Calculated properties

Calculations on Bi_In in zincblende InAs (F-43m) (with the pure elements as reservoirs) with r2SCAN+rVV10 with HSE06 band edges (remark: a lower state may be missing; not checked against measurements) yield a ΔHf (EF = E_VBM + Eg/2) of 1.51 eV and a q minimizing the formation energy E_f(q) at EF = Eg/2 above the VBM of 1 e. With HSE06-D3(BJ)//r2SCAN+rVV10, we obtain for the reaction O-Hf(NEtMe)3* → O-Hf(NEtMe)(NMeCHMe)* + HNEtMe (hydrogen transfer between ligands; following O-H* + Hf(NEtMe)4 → O-Hf(NEtMe)3* + HNEtMe; the grafted Hf is bonded to two O of the surface) on hydroxylated m-HfO2(-111), OH_t = 2.3 nm⁻² and OH_br = 2.3 nm⁻² (t = terminal, br = bridging) (1.31 nm² cell) (remark: not checked against measurements) a ΔE‡ (from the start of the path) of 1.56 eV, a reverse activation energy from the adsorbed products of 0.48 eV and an overall energy barrier including desorption (largest rise from any state to a later one) of 2.31 eV. With CCSD(T)//ωB97X-D3(BJ), we obtain for the reaction Al(O2CH)(g) + e⁻ → Al⁻(g) + O2CH(g) (remark: not checked against measurements) a thermochemical threshold at 0 K of 5.08 eV. Calculations on Cu grown pseudomorphically on Nb(110) (3 monolayers) with r2SCAN+rVV10 yield a work function, φ of 4.65 eV, a d_min(first layer–Nb_sub) of 2.64 Å, a QTAIM (Bader) charge per atom of the first layer of -0.30 e, a magnitude of the Hirshfeld spin moment per top-layer atom of 0.00 Bohr magnetons and a surface-layer d-band centre with respect to the Fermi level of -2.09 eV. Calculations on an O vacancy (charge +1; the missing O was bonded to 1 Ga and 3 Zn; nearest metals Zn at 1.7 Å, Zn at 1.7 Å, Zn at 2.5 Å, Ga at 2.8 Å and Zn at 3.1 Å) in non-crystalline In–Ga–Zn oxide with [In]:[Ga]:[Zn] = 1:3:6 with HSE06 on r2SCAN geometries (remark: not checked against measurements; a learned potential made the glass; this form is never the stable one in HSE06) yield a standard deviation of the full EPR spectrum due to In, Ga and H hyperfine splittings of 4.5 mT, a second-moment width √M2 of the full In, Ga and H ESR hyperfine envelope omitting the nucleus with the largest share of M2 of 3.5 mT and an effective fraction of the ~150-atom cell over which the spin is delocalised (participation ratio) of 0.045. Calculations on an N atom (bonded to 3 Ru of the surface) of adsorbed atomic N on bare (0001)-oriented ruthenium surface (coverage 0.99 per nm²) with r2SCAN+rVV10 yield an adsorbate–surface N–Ru bond length of 1.91 Å and a z coordinate relative to the highest non-hydrogen atom of the slab without adsorbate of 1.0 Å. With HSE06, we obtain for the Mg_Si–B_Si pair in alpha-quartz SiO2 (charge 0, spin 1/2, about C1 symmetry, nucleus: Si with 4 O at 1.60 to 1.61 Å, 3.59 Å from the atom with the most spin) (remark: the isotropic part lacks core polarization) an isotropic part of the ²⁹Si hyperfine tensor of 0.28 MHz and an axial spin-dipolar term b of the ²⁹Si A-tensor (A∥ = a_iso + 2b) of -0.30 MHz. With transition-state theory on HSE06-D3(BJ)//r2SCAN+rVV10, we obtain for the reaction H* + H* → H2(g) (recombinative desorption) at an adatom and the nearest rest atom (N-H and Al-H) on H-covered AlN(0001)-2×2 with N adatoms (1.00 nm² cell) (remark: r2SCAN+rVV10 missed its lab check on barriers) a log₁₀(k/s⁻¹) for barrier crossing at 1100 °C of 2.6, a log₁₀(k/s⁻¹) for barrier crossing at 1350 °C of 4.3 and a log₁₀(k/s⁻¹) for barrier crossing at 1600 °C of 5.5.